Within r²SCAN, FO<sub>4</sub>PaSi [#12] is found to have an energy above hull of 19 meV/atom, a cohesive energy of 6.85 eV/atom, a density of 5.74 g/cm³ and a formation energy with spin-orbit coupling of -3.535 eV/atom.

GaI<sub>6</sub>ScTl<sub>2</sub> [#146] was studied in r2SCAN+rVV10, where its mean Bader basin volume (Tl) equals 35.7 Å³, its mean Bader basin volume (Sc) equals 11.5 Å³, its mean Bader basin volume (Ga) equals 23.0 Å³ and its mean Bader basin volume (I) equals 48.8 Å³.

AlAuCuMg<sub>3</sub>Y<sub>3</sub> [#174] was studied in r²SCAN, where its formation energy equals -0.44 eV/atom.

Ba2CuAuN [P4/mmm] was studied in r2SCAN+rVV10, where its formation energy equals -0.54 eV/atom.

Al<sub>6</sub>BFe<sub>10</sub> [#162] was studied in r²SCAN, where its magnetic moment equals 1.36 μB/atom.

Within r2SCAN shifted to the HSE06 gap, Cs<sub>2</sub>H<sub>7</sub>KMg<sub>2</sub> [#139] is found to have a refractive index at 589 nm (across c) of 1.88 and a refractive index at 589 nm (along c) of 1.86.

Cs<sub>4</sub>O<sub>17</sub>Pu<sub>3</sub>Si<sub>4</sub> [#1] was studied in r2SCAN+U, where its nearest neighbours (Si–O) equals 1.62 Å, its nearest neighbours (Pu–O) equals 1.98 Å and its nearest neighbours (Cs–O) equals 2.97 Å.

Within HSE, Ni2V8O15 [C2/c] is found to have a calculated band gap of 0.92 eV.

Al<sub>6</sub>Zn [#63] was studied in r²SCAN, where its width of hyperbolic range equals 0.00 eV and its mean interband ε2 from 800 to 2500 nm equals 136.

As<sub>2</sub>Ba<sub>2</sub>Mg<sub>2</sub>O [#194] was studied in r2SCAN+rVV10 shifted to the HSE06 gap, where its calculated onset above band gap equals 0.54 eV, its onset of direct absorption at 10 per μm equals 2.55 eV, its direct absorption at 589 nm equals 0.00 per μm and its efficiency of an ideal solar cell 0.5 μm thick by direct absorption equals 13.0 %.

Within r2SCAN+rVV10, Cl<sub>6</sub>Cu<sub>2</sub>Np [#14] is found to have an energy above hull of 23 meV/atom, a cohesive energy of 3.86 eV/atom, a density of 4.45 g/cm³ and a formation energy with spin-orbit coupling of -1.512 eV/atom.

Br<sub>5</sub>CaKMn [#15] was studied in HSE, where its calculated band gap equals 5.21 eV.